Q: What does PBE+D3(BJ) give for Na₆ZnSn₂ (C2/m)?
A: The density of electronic states g(E) within roughly 0.2 eV on either side of the Fermi level is 0.129 states/eV per atom.

Task: estimate the rSCAN result for PbSi₅Ge₄C₂ (Cm) (remark: doubtful: it includes the strain energy of another functional's geometry).
Answer: formation enthalpy 0.3 eV/atom

Q: What does DFT (PBE) give for TiNbGe₄(010) (Amm2) (7.4 Å thick)?
A: The mean nearest-neighbour distance is 2.600 angstrom, the geometric slab thickness excluding atomic radii is 6.217 angstrom and the shortest nearest-neighbor distance is 2.531 angstrom.

Q: What does HSEsol give for Sr₃In₆PbAs₅ (P6̄2m) (intermediate pair configuration)?
A: The computed HOMO-LUMO energy gap ΔEHL is 0.000 eV.

Task: estimate the SCAN result for KBiO3 (R-3c).
Answer: computed smallest valence-to-conduction band gap at the same k-point 0.181 eV

Task: estimate the DFT (PBEsol) result for Ba₄Zr₂HfPbO₁₂ (I4/mmm).
Answer: excess enthalpy over a mechanical mixture of P4/mmm Ba₂ZrPbO₆ and P4/mmm Ba₂ZrHfO₆ -6.541 meV per atom

Task: estimate the rev-vdW-DF2 result for neutral antisite S on the Hf sublattice in HfSnS₄ (P3̄m1) (supercell size: 24 atoms, reference: pure elements).
Answer: defect formation enthalpy ΔHf 6.3 eV

Q: What does DFT (PBEsol) give for copper(110) (6.3 Å thick)?
A: The mean nearest-neighbour distance is 2.463 angstrom, the geometric slab thickness excluding atomic radii is 4.907 angstrom and the shortest nearest-neighbor distance is 2.454 angstrom.